First-principles data

TASK on r2SCAN geometries predicts that heavily lead-doped β-Ga₂O₃ (C2/m) with dopants occupying 8.33% of the gallium sites (3.2×10²¹ atoms/cm³) (r2SCAN cell dimensions of the dopant-free crystal, periodic neutral dopants on 6-coordinate sites with O ligands, local point group m, spin-orbit effects excluded) (remark: not checked against measurements; its carriers are neither clearly free nor bound) has a computed average energy of the spin-majority Pb s gap state, referenced to the valence-band maximum of 2.47 eV, a computed majority-spin Pb s gap-level bottom above the VBM of 2.04 eV, a computed top of the majority-spin Pb s level in the gap above the valence band edge of 2.64 eV, a majority-spin in-gap Pb s level occupation of 99 % and a Pb character of the majority-spin Pb s level in the band gap of 39 %.
HSE06 on r2SCAN geometries predicts that the P63mc phase of AlN incorporating 1.3×10²¹ Pb atoms per cm³ in place of 2.78% of its Al atoms (periodic charge-neutral doping, pristine r2SCAN lattice constants, SOC not included) (remark: not checked against measurements) has a computed average energy of the spin-majority Pb s gap state, referenced to the valence-band maximum of 2.92 eV, a computed majority-spin Pb s gap-level bottom above the VBM of 2.75 eV, a computed top of the majority-spin Pb s level in the gap above the valence band edge of 2.97 eV, a majority-spin in-gap Pb s level occupation of 100 % and a Pb character of the majority-spin Pb s level in the band gap of 36 %.